Within r2SCAN+rVV10, orthorhombic Y₄C₅(010) on a cubic BaO(100) substrate, lattice match 2 is found to have a shortest film–substrate distance of 2.11 Å and a dipole-induced potential shift at the interface of 1.28 eV.
Within r2SCAN+rVV10, Pm-3m LuPd(100) on Fm-3m LiBr(100) is found to have a shortest film–substrate distance of 2.80 Å and a dipole-induced potential shift at the interface of 0.933 eV.